Simulation summary

Crystal; Space group; Case; measured; Theory; Remark; Result
Ta4FeZn; P4/mcc; (101) surface, 7.8 Å film; -; vdW-DF3-opt1; -; work function 4.53 eV
LiLuS2; I41/amd; (001) surface, 8.1 Å film; -; HISS+SOC; -; calculated band gap 3.23 eV
triclinic Ta₂Ga₂O₂BrCl₇; P1; -; -; rev-vdW-DF2; -; "density 4.360 g/cm³; mean distance to the nearest neighbour 2.351 Å; lattice constant a 6.525 Å; lattice constant b 7.745 Å; lattice constant c 8.101 Å; mean distance from Cl to its nearest neighbour 2.391 Å"
rhombohedral magnesium orthovanadate (Mg₃V₂O₈); R-3m; substitutional H on the O site (H_O) (3-fold site), site fraction 1/32; undoped Mg3V2O8 (Cmce): optical gap = 3.85 eV (fundamental absorption boundary, optical absorption); r²SCAN; doubtful; calculated widest gap near the Fermi level 2.548 eV
orthorhombic thallium nickelate (TlNiO₃); Pnma; (001) surface plane, 5.2 Å thick film; -; PBEsol+DMFT; -; "largest lasting moment of a d shell in the paramagnet 0.980 μB; largest instantaneous moment of a d shell 1.391 μB; mass enhancement of the quasiparticles 3.552"
tetragonal Pd₉Cu₂Bi; P4/mmm; neutral Bi-on-Cu antisite (Bi_Cu), calculated in a cell of 24 atoms; -; HSE; -; density of states within about 0.4 eV of the Fermi level 0.515 states/eV per atom
orthorhombic GaAlAs₂(100) surface; Imm2; 9.3 Å thick film; -; r²SCAN; -; electron affinity 4.76 eV
HfPtPdCu; I-4m2; -; -; LDA; -; "density of states within about 0.2 eV of the Fermi level 0.370 states/eV per atom; mean Fermi velocity 5.473 10⁵ m/s"
tetragonal Sr₂MgZnBi₄(100) surface; I-4m2; 4.5 Å thick film; -; GGA-PBEsol; -; electron affinity 3.68 eV
orthorhombic MgGeN2; Pna21; As substituting for Mg, 12.5% As; -; r²SCAN; -; "net spin moment of the cell 1 μB; largest spin moment on one atom 0.235 μB"
monoclinic V₅GaGe₂; C2/c; neutral vacant vanadium site (Va_V) (6-fold site), 32 atoms per supercell, pure elements as reference; -; r²SCAN; -; formation energy 2.41 eV
trigonal Cd₈TeSe₄S₃; P3m1; -; -; Stillinger-Weber (force field); -; "elastic constant C44 30.33 GPa; highest zone-centre vibration of the computed cell 355.9 cm⁻¹; energy of mixing from Cd2SeS and Cd2TeSe in the P3m1 structure 4.498 meV/atom; Poisson's ratio (Hill average) 0.252; longitudinal speed of sound in a polycrystal 4.236 km/s; transverse speed of sound in a polycrystal 2.441 km/s"